DFT results

According to r2SCAN on r2SCAN+rVV10 geometries, an S atom (bonded to 4 Mo of the surface) of reacted SF6 (split into S (on Mo) and 6 × F (on Mo)) on bare Mo(110) (coverage 0.89 per nm²) (remark: other products may be lower) has a ground-state q_Bader(S) of -0.85 e, a final-state Bader charge of S, including the core-hole charge of -0.64 e and an adsorbate Bader electron gain in the core-hole state (overstates charge transfer) of 0.81.

At the r2SCAN on r2SCAN+rVV10 geometries level, an S atom (bonded to H and C, and to Si of the surface) of intact adsorbed EtSH on clean β-Si₃N₄(0001) slab (coverage 0.67 per nm²) (remark: the surface is metastable, as it has a lower form; at best metastable, as a reacted form is lower) shows a ground-state q_Bader(S) of -0.09 e, a final-state Bader charge of S, including the core-hole charge of -0.13 e and an adsorbate Bader electron gain in the core-hole state (overstates charge transfer) of 0.29.

At the r2SCAN on r2SCAN+rVV10 geometries level, an S atom (bonded to 3 O and C) of intact adsorbed MeSO3H on amorphous Al2O3 with 7.2 OH per nm² (coverage 0.90 per nm²) (remark: one small patch, and a learned potential made the glass; the surface is metastable, as it has a lower form; at best metastable, as a reacted form is lower) shows a ground-state q_Bader(S) of 3.17 e, a final-state Bader charge of S, including the core-hole charge of 2.33 e and an adsorbate Bader electron gain in the core-hole state (overstates charge transfer) of 0.11.

According to r2SCAN on r2SCAN+rVV10 geometries, an S atom (bonded to H and C, and to Ta of the surface) of intact adsorbed EtSH on distorted, bare (100) slab of cubic TaN (coverage 0.65 per nm²) (remark: the thin slab distorts; the surface is metastable, as it has a lower form) has a ground-state q_Bader(S) of -0.07 e, a final-state Bader charge of S, including the core-hole charge of -0.23 e and an adsorbate Bader electron gain in the core-hole state (overstates charge transfer) of 0.86.